First-principles data

BaCuTeF [P4/nmm]; DFT-HSE06; magnetic moment: 0.00 μB per atom
ReTeCl [P-1]; DFT-HSE06; calculated band gap: 1.52 eV